[r²SCAN] K(H2SO4)(HSO4) (P21/c): mean Bader basin volume (K) = 19.7 Å³, mean Bader basin volume (H) = 1.4 Å³, mean Bader basin volume (S) = 3.6 Å³, mean Bader basin volume (O) = 17.4 Å³
[r²SCAN+U+rVV10] Fe2HBr8 (C2/m): mean Bader basin volume (Fe) = 12.3 Å³, mean Bader basin volume (H) = 3.7 Å³, mean Bader basin volume (Br) = 37.4 Å³
[r²SCAN+U+rVV10] CsCdCo2Cl8 (P-1): mean Bader basin volume (Cs) = 36.0 Å³, mean Bader basin volume (Cd) = 15.8 Å³, mean Bader basin volume (Co) = 12.1 Å³, mean Bader basin volume (Cl) = 29.7 Å³
[r²SCAN] HfNi5Pt6 (Cmmm): mean Bader basin volume (Hf) = 11.1 Å³, mean Bader basin volume (Ni) = 10.4 Å³, mean Bader basin volume (Pt) = 17.1 Å³
[r²SCAN] Ta2WMn (Pmma): mean Bader basin volume (Ta) = 14.7 Å³, mean Bader basin volume (W) = 18.6 Å³, mean Bader basin volume (Mn) = 14.2 Å³
[r²SCAN] FePt3Cu (C2/c): mean Bader basin volume (Fe) = 9.7 Å³, mean Bader basin volume (Pt) = 16.9 Å³, mean Bader basin volume (Cu) = 10.2 Å³
[r²SCAN] CaAu9Bi2 (R-3m): mean Bader basin volume (Ca) = 14.9 Å³, mean Bader basin volume (Au) = 21.0 Å³, mean Bader basin volume (Bi) = 25.1 Å³
[r²SCAN+U] NiPu2O8 (C2/m): mean Bader basin volume (Ni) = 8.7 Å³, mean Bader basin volume (Pu) = 13.7 Å³, mean Bader basin volume (O) = 12.6 Å³
[r²SCAN] PdAg8 (I4/mmm): mean Bader basin volume (Pd) = 17.5 Å³, mean Bader basin volume (Ag) = 16.9 Å³
[r²SCAN] Mg12Au2Ga5 (C2/m): mean Bader basin volume (Mg) = 8.4 Å³, mean Bader basin volume (Au) = 48.0 Å³, mean Bader basin volume (Ga) = 36.0 Å³
[r²SCAN+rVV10] C28H12F4I2N2 (P-1): mean Bader basin volume (C) = 10.4 Å³, mean Bader basin volume (H) = 6.4 Å³, mean Bader basin volume (N) = 15.4 Å³, mean Bader basin volume (I) = 42.9 Å³, mean Bader basin volume (F) = 16.2 Å³
[r²SCAN+rVV10] PdAu2Bi2Sb2 (C2/m): mean Bader basin volume (Pd) = 19.2 Å³, mean Bader basin volume (Au) = 23.9 Å³, mean Bader basin volume (Bi) = 26.6 Å³, mean Bader basin volume (Sb) = 25.5 Å³
[r²SCAN] WPd7 (I4/mmm): mean Bader basin volume (W) = 13.6 Å³, mean Bader basin volume (Pd) = 15.1 Å³
[r²SCAN+rVV10] C17H11MnN5S2 (C2/c): mean Bader basin volume (Mn) = 11.9 Å³, mean Bader basin volume (C) = 10.7 Å³, mean Bader basin volume (N) = 16.2 Å³, mean Bader basin volume (H) = 6.4 Å³, mean Bader basin volume (S) = 33.1 Å³
[r²SCAN] CuGa2S4 (P-42m): mean Bader basin volume (Cu) = 13.5 Å³, mean Bader basin volume (Ga) = 12.3 Å³, mean Bader basin volume (S) = 26.0 Å³
[r²SCAN+rVV10] Sb4O5F2 (P21): mean Bader basin volume (Sb) = 21.3 Å³, mean Bader basin volume (O) = 13.9 Å³, mean Bader basin volume (F) = 15.6 Å³
[r²SCAN] Mn2Co (Pnma): mean Bader basin volume (Mn) = 12.2 Å³, mean Bader basin volume (Co) = 13.7 Å³
[r²SCAN+rVV10] Ba2LaAl2P4 (C2/m): mean Bader basin volume (Ba) = 28.4 Å³, mean Bader basin volume (La) = 21.7 Å³, mean Bader basin volume (Al) = 7.1 Å³, mean Bader basin volume (P) = 34.2 Å³
[r²SCAN+rVV10] α-PdCl2: mean Bader basin volume (Pd) = 18.4 Å³, mean Bader basin volume (Cl) = 24.5 Å³
[r²SCAN] Hf3NiPd2GaAl2 (Amm2): mean Bader basin volume (Hf) = 14.1 Å³, mean Bader basin volume (Ni) = 21.3 Å³, mean Bader basin volume (Pd) = 24.5 Å³, mean Bader basin volume (Ga) = 16.6 Å³, mean Bader basin volume (Al) = 10.1 Å³
[r²SCAN] Ba3Ga3N5 (P-1): mean Bader basin volume (Ba) = 24.5 Å³, mean Bader basin volume (Ga) = 10.2 Å³, mean Bader basin volume (N) = 16.5 Å³
[r²SCAN] MgNi3B2 (P6422): mean Bader basin volume (Mg) = 5.4 Å³, mean Bader basin volume (Ni) = 12.3 Å³, mean Bader basin volume (B) = 8.2 Å³
[r²SCAN] Ti4Co3Cu (Pmmm): mean Bader basin volume (Ti) = 10.2 Å³, mean Bader basin volume (Co) = 17.2 Å³, mean Bader basin volume (Cu) = 16.7 Å³
[r²SCAN+rVV10] CeSe4Cl6 (P-1): mean Bader basin volume (Ce) = 17.5 Å³, mean Bader basin volume (Se) = 26.1 Å³, mean Bader basin volume (Cl) = 32.3 Å³
[r²SCAN+rVV10] C6H6NO8PrS (P-1): mean Bader basin volume (N) = 8.7 Å³, mean Bader basin volume (H) = 4.3 Å³, mean Bader basin volume (Pr) = 16.3 Å³, mean Bader basin volume (C) = 9.1 Å³, mean Bader basin volume (O) = 15.2 Å³, mean Bader basin volume (S) = 3.5 Å³
[r²SCAN] Ca8Rh2In (C2): mean Bader basin volume (Ca) = 21.5 Å³, mean Bader basin volume (Rh) = 57.5 Å³, mean Bader basin volume (In) = 64.7 Å³
[r²SCAN+rVV10] HfSe5 (Cmcm): mean Bader basin volume (Hf) = 12.6 Å³, mean Bader basin volume (Se) = 28.3 Å³
[r²SCAN] Sc3Zr2N4 (C2/m): mean Bader basin volume (Sc) = 9.5 Å³, mean Bader basin volume (Zr) = 17.0 Å³, mean Bader basin volume (N) = 13.7 Å³
[r²SCAN] RbH5 (C2/m): mean Bader basin volume (Rb) = 27.8 Å³, mean Bader basin volume (H) = 9.8 Å³
[r²SCAN] HfTiN (Pmn21): mean Bader basin volume (Hf) = 17.4 Å³, mean Bader basin volume (Ti) = 12.1 Å³, mean Bader basin volume (N) = 11.9 Å³
[r²SCAN] Pr2GeO4(CN2) (P-1): mean Bader basin volume (Pr) = 17.3 Å³, mean Bader basin volume (Ge) = 8.2 Å³, mean Bader basin volume (C) = 6.4 Å³, mean Bader basin volume (O) = 14.7 Å³, mean Bader basin volume (N) = 16.8 Å³
[r²SCAN] Y3PdN (Cmcm): mean Bader basin volume (Y) = 17.6 Å³, mean Bader basin volume (Pd) = 35.2 Å³, mean Bader basin volume (N) = 16.8 Å³